Calculated properties

Calculations on the V_{Ge}× defect in YNiGe (space group Pnma) (24-atom supercell, elemental reference states) with PET-OMat-S (machine-learned potential) yield a formation energy of 2.72 eV.
With r2SCAN meta-GGA, we obtain for the Pd_{Pt}× defect (site 1 of 4) in Pt9Pd2Au (space group P4/mmm) (24-atom supercell, elemental reference states) a formation energy of -0.26 eV.
With r2SCAN meta-GGA, we obtain for the V_{As}× defect (site 1 of 3) in In4Al2P3As3 (space group Pmm2) (24-atom supercell, elemental reference states) a formation energy of 3.52 eV.
Calculations on a neutral Ti-on-Mo antisite (site 2 of 2) in TiMo2NbSe8 (space group Pmm2) (24-atom cell, from the pure elements) with r2SCAN meta-GGA (remark: doubtful: it includes the strain energy of another functional's geometry) yield a formation energy of -0.87 eV.
Calculations on the V_{S}× defect in a sheet of Ga2TeS (32-atom supercell, elemental reference states) with r2SCAN+D3(BJ)-ATM yield a formation energy of 3.12 eV.
Calculations on a neutral P-on-Ga antisite (site 3 of 5) in Ga5N3P2 (space group R3m) (30-atom cell, from the pure elements) with mBEEF (remark: doubtful: it includes the strain energy of another functional's geometry) yield a formation energy of 1.69 eV.
Calculations on a neutral W vacancy (site 2 of 3) in TaW6Mo (space group Cmmm) (32-atom cell, from the pure elements) with r2SCAN meta-GGA yield a formation energy of 3.75 eV.
Calculations on the Al_{Sn}× defect in Sc6AlSn (space group P4/mmm) (32-atom supercell, elemental reference states) with MS0 (remark: doubtful: it includes the strain energy of another functional's geometry) yield a formation energy of 0.78 eV.
Calculations on the V_{Ca}× defect in CaMg2MnSe4 (space group Fmmm) (32-atom supercell, elemental reference states) with MS0 (remark: doubtful: it includes the strain energy of another functional's geometry) yield a formation energy of 4.22 eV.
With PET-OMat-S (machine-learned potential), we obtain for the Au_{In}× defect in CrAu6In (space group P4/mmm) (32-atom supercell, elemental reference states) (remark: not the ground state) a formation energy of 0.34 eV.
With MACE-MPA-0 (machine-learned potential), we obtain for the V_{Ga}× defect (site 1 of 2) in In3Ga2Al3N8 (space group Cmm2) (32-atom supercell, elemental reference states) (remark: doubtful: the cell, or its vacuum, may be too small for this result) a formation energy of 5.42 eV.
With HSE06 hybrid DFT, we obtain for the Mg_{Al}× defect in MgY3Pd2CuAl2 (space group Amm2) (36-atom supercell, elemental reference states) (remark: doubtful: it includes the strain energy of another functional's geometry) a formation energy of 0.73 eV.